{"compound": "Mg2MnI4Br2", "space_group": "C2/m", "method": "LDA", "remark": "doubtful: it includes the strain energy of another functional's geometry", "enthalpy of mixing ΔH_mix from the P3̄1m end members Mg₂MnI₆ and Mg₂MnBr₆ [meV per atom]": 7.514}